DFT results

PbSe (space group Fm-3m), at 4 GPa / GFN1-xTB (tight binding) / longitudinal sound velocity vl (polycrystalline): 4.341 km s⁻¹ / polycrystalline transverse sound velocity: 2.325 km s⁻¹ / Debye temperature (elastic): 264.3 K; vs lab value: PbSe (Fm-3m) at ambient pressure: Debye temperature = 138 K (200 K, calorimetric); PbSe (NaCl type, Fm-3m) at ambient pressure: longitudinal speed of sound = 3220 m/s, transverse speed of sound = 1760 m/s
ordered Si0.5Ge0.5 (space group P63/mmc, no. 194) / PW91 / longitudinal sound velocity vl (polycrystalline): 4.840 km s⁻¹ / polycrystalline transverse sound velocity: 2.400 km s⁻¹ / Debye temperature (elastic): 302.8 K